When MgCuAsCl (I4̄m2, #119) is calculated with PET-MAD-S 1.6 (machine-learned potential) (remark: without LO-TO splitting), the highest-frequency Γ mode without LO–TO splitting is 358 cm-1.
We ran MACE-MPA-0 (machine-learned potential) on BaPbHf2O6 (P4/mmm) (+0.75% biaxial strain in the (110) plane) and found that its total energy per atom referenced to zero strain is 1.569 meV atom⁻¹ and its mean in-plane stress σ_∥ (positive = tensile) is 2.267 GPa.